Calculated properties

Q: What does TPSS give for orthorhombic AuLaOS [No. 67]?
A: The directionally averaged hole effective mass (harmonic mean) is 0.305 m_e.

Task: estimate the r²SCAN result for Pt3Rh [Pm-3m] (at 4 GPa) (remark: without LO-TO splitting).
Answer: highest Γ-point phonon frequency 212 cm^-1

Q: What does WC give for monoclinic ordered YSi$_{0.75}$Ge$_{0.25}$ [No. 8] (remark: doubtful: it includes the strain energy of another functional's geometry)?
A: The heat of formation is -0.95 eV atom⁻¹.

Q: What does PBEsol give for rhombohedral Cd$_{5}$S$_{2}$Se$_{2}$Te [No. 160] (remark: without LO-TO splitting)?
A: The highest Γ-point phonon frequency is 282 cm^-1.

Task: estimate the HISS result for Sr5EuMg2Ag4 [I4/mmm].
Answer: magnetic moment 0.65 μB/atom

Q: What does PBEsol give for orthorhombic CuIn$_{2}$LiSe$_{2}$Te$_{2}$ [No. 42] (remark: doubtful: the gap is so narrow that the bands may be crossed or inverted)?
A: The computed VBM–CBM gap is 0.06 eV.

Task: estimate the HSE06 result for orthorhombic CdO$_{5}$Ti$_{2}$ [No. 63].
Answer: ρ$_{calc}$ 4.097 g/cm3, average distance from each atom to its closest neighbor 1.840 Å, a-axis lattice constant 3.704 Å, b lattice parameter 10.86 Å, cell length c 11.61 Å and mean Cd–neighbor distance (4 nearest neighbors) 2.215 Å

Q: What does HSE06 give for cubic La$_{4}$O [No. 221] (remark: without LO-TO splitting)?
A: The highest Γ-point phonon frequency is 236 cm^-1.